DFT results

GaMn$_2$NiO$_6$ [P1], (10$\bar{1}$4) slab; r2SCAN meta-GGA; γ$_{surf}$ 1.32 J/m²